DFT results

Crystal; Space group; System; Method; A_iso(¹³C) [MHz]; ¹³C anisotropic hyperfine parameter b (A∥ = a + 2b) [MHz]; net unpaired spin inside the atomic Voronoi polyhedron [electrons]
C; Fd-3m; Mg on C's site next to interstitial H, charge 0, spin 1/2, about Cs symmetry, nucleus: C with 3 C at 1.46 to 1.53 Å and 1 Mg at 1.80 Å, with the most spin, mean of 2 alike; PBEsol on HSE06 geometries; 24.6; 33.6; 0.272
3C-SiC; -; silicon on the carbon site (Si_C), 3C polytype, charge +1, spin 1/2, about Cs symmetry, nucleus: C with 4 Si at 1.85 to 1.90 Å, 3.18 Å from the atom with the most spin; PBEsol on HSE06 geometries; 5.75; 5.68; 0.052